Calculated properties

* Ir-Pt-Co compound Ir<sub>2</sub>PtCo<sub>3</sub> (P4/mmm, tetragonal): r²SCAN density of states within about 0.4 eV of the Fermi level 0.940 states/eV per atom, spin polarisation near the Fermi level -34.79 %, largest spin moment on one atom 2.228 μB
* barium silver iridium fluoride BaAg<sub>2</sub>IrF<sub>8</sub> (P2/m, monoclinic): vdW-DF-cx density of states within about 0.4 eV of the Fermi level 0.481 states/eV per atom, spin polarisation near the Fermi level -35.66 %, largest spin moment on one atom 0.589 μB
* Ir2PtNiAl4 (P4mm), Co substituting for Ir (8-fold site), 1 in 8: PBEsol density of states within about 0.4 eV of the Fermi level 0.314 states/eV per atom
* Ru-Sn compound RuSn<sub>2</sub> (I4/mcm, tetragonal), Au on the Ru site, substituted fraction x = 1/8: r²SCAN density of states within about 0.4 eV of the Fermi level 0.506 states/eV per atom
* MgPd2Cu (P4/mmm): optB88-vdW density of states within about 0.4 eV of the Fermi level 0.261 states/eV per atom
* Rh-In-Sn compound Rh<sub>4</sub>InSn<sub>6</sub> (I-42m, tetragonal): r²SCAN density of states within about 0.4 eV of the Fermi level 0.355 states/eV per atom
* BaIr<sub>2</sub>BP (I4mm, tetragonal): PBEsol density of states within about 0.4 eV of the Fermi level 0.274 states/eV per atom
* hafnium tantalum carbide HfTa<sub>3</sub>C<sub>4</sub> (Cmmm, orthorhombic), neutral C vacancy (next to 1 Hf and 5 Ta), supercell of 32 atoms: HSE06 density of states within about 0.4 eV of the Fermi level 0.226 states/eV per atom
* In<sub>6</sub>Se<sub>7</sub>S (R3m, rhombohedral), widely separated impurity pair: r2SCAN+rVV10 density of states within about 0.4 eV of the Fermi level 0.170 states/eV per atom
* NiAs-type aluminum monophosphide (P6<sub>3</sub>/mmc, hexagonal), N on the P site, substituted fraction x = 1/24: WC (remark: doubtful) density of states within about 0.4 eV of the Fermi level 0.198 states/eV per atom
* zirconium telluride Zr<sub>5</sub>Te<sub>6</sub> (P-3m1, trigonal), Hf on the Zr site (site 4 of 4), substituted fraction x = 1/15: HSE06 density of states within about 0.4 eV of the Fermi level 0.413 states/eV per atom
* Ag5Ge2O6 (P-31m): PBEsol density of states within about 0.4 eV of the Fermi level 0.136 states/eV per atom
* sodium copper oxide Na<sub>8</sub>Cu<sub>5</sub>O<sub>10</sub> (Cm, monoclinic), neutral Na vacancy (site 4 of 5), supercell of 46 atoms: HSE06 density of states within about 0.4 eV of the Fermi level 0.052 states/eV per atom, spin polarisation near the Fermi level 61.65 %, net spin moment of the cell 5 μB, largest spin moment on one atom 0.705 μB
* MnIr3 (P-6m2), Cu substituting for Mn, 1 in 9: r²SCAN density of states within about 0.4 eV of the Fermi level 0.981 states/eV per atom
* Sr2Cu4AsSb3 (P-4m2), neutral Sb-on-Cu antisite (site 2 of 3), 30-atom cell: PBEsol density of states within about 0.4 eV of the Fermi level 0.269 states/eV per atom
* W-Mo-Al compound W<sub>2</sub>MoAl (Ama2, orthorhombic): HSE06 density of states within about 0.4 eV of the Fermi level 0.321 states/eV per atom